Calculated properties

compound & space group & system & theory & remark & result \\
\hline
nickel disilicide (NiSi$_2$) & Fm$\bar{3}$m, #225 & Ta-on-Si substitution, rich limits from the elemental reference phases or the onset of spontaneous vacancy formation, neglecting secondary compound phases & RPBE on r2SCAN geometries & not checked against measurements & dissolution energy of Ta from bulk Ta (Ni-rich) 0.25 eV; dissolution energy of Ta from bulk Ta (Si-rich) 0.72 eV \\
O vacancy in amorphous In2O3 (in cells of 150 atoms) & - & avg. of 9 O sites, NN = 4 In & HSE & a learned potential made the glass; not checked against measurements & lowest vacancy hopping barrier for a single hop in the +2 charge state 0.62 eV \\
wurtzite AlN & P63mc & Be on Al's site next to a vacancy of N, net spin 1 μB at charge +1 and 0 μB at charge 0 & r²SCAN & such energies were too low in their lab check & vertical PL energy, conduction band electron captured by the defect at q = +1 2.52 eV; vertical defect-to-conduction-band transition energy, initial charge 0 4.70 eV; E$_{em}$ for hole capture at q = 0 (vertical, if radiative) 0.21 eV; optical ionization energy (vertical) for hole detrapping from charge +1 2.38 eV \\
Si (Fd-3m) with Pb on 0.781% of the Si sites (3.9×10²⁰ cm⁻³) & - & periodic array of neutral dopants, at the undoped r2SCAN lattice, no spin-orbit coupling & TASK on r2SCAN geometries & not checked against measurements & number of delocalized host-band carriers per dopant atom 0.00 \\